Simulation summary

[r2SCAN ΔSCF on r2SCAN+rVV10 geometries] monoclinic ZrO2(-111) hydroxylated to 4.5 bridged OH groups/nm², surface Zr atom (bonded to 6 O; 1.4 Å below the adsorbate-free surface's top heavy atom) beside intact adsorbed SiMe3(NMe2), 0.75 nm⁻² coverage (remark: its lab check passed, but had no case like this; a bond of the surface opens; less sure for a transition metal in a compound): Zr 3d5/2 CLS relative to the substrate component = 0.28 eV, Zr 3d5/2 CLS in the initial-state approximation, relative to the substrate peak = 0.22 eV, ΔBE_final(Zr 3d5/2) vs. substrate peak = 0.06 eV